1. ordered ZrSnS2.5Se1.5 (P3m1, no. 156): HSE06+D3(BJ) calculated max. energy gap near EF 1.282 eV, calculated highest occupied to lowest unoccupied eigenvalue gap 1.282 eV
2. (0 1 0)-oriented RuNi5 surface (Pmmn, no. 59), 15.0 Å thick film: HSE06 hybrid DFT net spin moment 1.1 μB per atom